First-principles data

LaSbOTe2 [P4/nmm] was studied in DFT-HSE06, where its theoretical E_gap equals 0.06 eV.